Calculated properties

According to PET-OMat-S (machine-learned potential), the (0001) surface of Ba3MnN3 [P63/m] (5.4 Å film) has an E_surf of 0.26 J/m2.
According to PBEsol, the (0 1 0) face of barium yttrium sulfide (Ba₂YS₃) [C2/m] (12.6 Å film) has a D(E) averaged from about 0.2 eV below to about 0.2 eV above E_F of 0.400 states/eV per atom.
According to rVV10, a sheet of Pd2Te2SeS [P3m1] (3 layers) has a D(E) averaged from about 0.2 eV below to about 0.2 eV above E_F of 0.432 states/eV per atom.
At the rMS-RPBEl level, the (0 1 0) face of cesium sulfide (CsS₃) [P-1] (9.1 Å film) (remark: doubtful: it includes the strain energy of another functional's geometry) shows an E_surf of 0.00 J/m2.
At the r2SCAN level, aluminum titanium tantalum oxide (AlTiTaO₆) [P4₂nm] shows an average volume per atom of 10.3 Å³ per atom.
At the PBEsol level, Si at the As position (site 1 of 3) in Ga₅PAs₃Sb [R3m] (1 in 12) (remark: doubtful: the moment doesn't fit the electron count, so bands are partly filled on this k-mesh) shows a computed energy separation between the highest filled and lowest empty states of 0.000 eV.
At the HSE06 level, the (1 0 0) face of Fe-Ni compound Fe₃Ni₂ [Pmna] (8.0 Å film) (remark: doubtful: it includes the strain energy of another functional's geometry) shows an E_surf of 1.99 J/m2.
According to PBEsol, the (1 0 0) face of calcium platinum germanide (CaPtGe) [Imm2] (8.6 Å film) has a work function Φ of 3.65 eV.
According to rev-vdW-DF2, the (1 0 0) face of Hf-Ta-Mo compound HfTa₆Mo₂ [C2/m] (9.8 Å film) has a work function Φ of 4.20 eV.
At the LDA level, a neutral Y vacancy (3-fold site) in Y3N2 [R-3m] (35-atom cell) shows a D(E) averaged from about 0.4 eV below to about 0.4 eV above E_F of 0.576 states/eV per atom.
According to r2SCAN, indium gold antimonide (In₃Au₂Sb₅) [C2/m] has an enthalpy of formation of -0.03 eV per atom.
According to r2SCAN+rVV10, N at the O position (site 6 of 6) in Sr₂H₃B₅O₁₁ [C2] (1 in 22) has a substitution energy of 5.12 eV.